r²SCAN+rVV10 run on wurtzite AlN with Er on 4.17% of the cation sites, stress-free, one quasi-random Al46Er2N48 cell, single domain (remark: not checked against measurements) finished: piezoelectric coefficient e33 = 1.57 C/m2, piezoelectric coefficient e31 = -0.62 C/m2, piezoelectric coefficient e15 = -0.33 C/m2, effective thin-film piezoelectric coefficient e31,f = -1.11 C/m2
r²SCAN run on polar orthorhombic (Pca21) ZrO2 with Y on 6.25% of the cation sites and compensating vacancies on 1.56% of the O sites, (001) film at +2% biaxial strain, one quasi-random Zr30Y2O63 cell, single domain, axis 1 the long one and 3 along the polarization as counted from fluorite (remark: not checked against measurements) finished: piezoelectric coefficient e33 = -1.97 C/m2, piezoelectric coefficient e31 = -3.11 C/m2, piezoelectric coefficient e32 = -2.13 C/m2, piezoelectric coefficient e15 = -0.57 C/m2, piezoelectric coefficient e24 = 0.50 C/m2
r²SCAN+rVV10 run on wurtzite AlN with 33.3% Sc on the cation sublattice, (0001) monodomain film, in-plane biaxial strain +3%, a single quasi-random Al32Sc16N48 configuration (remark: not checked against measurements; functionals disagree widely) finished: piezoelectric coefficient e33 = 3.72 C/m2
r²SCAN run on vacancy-compensated Ca-doped wurtzite Al0.67Sc0.33N (Ca on 6.25% of cation sites, vacancies on 2.08% of N sites), single-domain, fully relaxed Al29Sc16Ca3N47 supercell, one special quasi-random structure (remark: not checked against measurements) finished: piezoelectric coefficient e33 = 2.43 C/m2, piezoelectric coefficient e31 = -0.58 C/m2, piezoelectric coefficient e15 = -0.31 C/m2, effective thin-film piezoelectric coefficient e31,f = -2.03 C/m2
r²SCAN run on Ce-substituted Pca2₁ ZrO2, 12.5% of cation sites, biaxially strained (0%) (111) film, one Zr28Ce4O64 special quasi-random supercell, monodomain state, direction 1 the long axis and direction 3 the polar axis, with P measured from fluorite (remark: not checked against measurements) finished: piezoelectric coefficient e33 = -1.51 C/m2, piezoelectric coefficient e31 = -1.76 C/m2, piezoelectric coefficient e32 = -1.74 C/m2, piezoelectric coefficient e15 = -0.22 C/m2, piezoelectric coefficient e24 = 0.73 C/m2
LDA run on wurtzite GaN, stress-free, single domain (remark: not checked against measurements) finished: piezoelectric coefficient e33 = 0.81 C/m2, piezoelectric coefficient e31 = -0.47 C/m2, piezoelectric coefficient e15 = -0.32 C/m2, effective thin-film piezoelectric coefficient e31,f = -0.66 C/m2
GGA-PBEsol run on wurtzite-structure AlN containing 4.17 at.% gallium and 4.17 at.% lutetium relative to total cations, single-domain, fully relaxed Al44Ga2Lu2N48 supercell, one special quasi-random structure (remark: not checked against measurements) finished: piezoelectric coefficient e33 = 1.60 C/m2, piezoelectric coefficient e31 = -0.64 C/m2, piezoelectric coefficient e15 = -0.34 C/m2, effective thin-film piezoelectric coefficient e31,f = -1.17 C/m2
GGA-PBEsol run on polar orthorhombic (Pca21) Hf0.5Zr0.5O2 with Ce on 12.5% of the cation sites, stress-free, one quasi-random Hf14Zr14Ce4O64 cell, single domain, axis 1 the long one and 3 along the polarization as counted from fluorite (remark: not checked against measurements) finished: piezoelectric coefficient e33 = -1.53 C/m2, piezoelectric coefficient e31 = -1.33 C/m2, piezoelectric coefficient e32 = -1.45 C/m2, piezoelectric coefficient e15 = -0.15 C/m2, piezoelectric coefficient e24 = 0.72 C/m2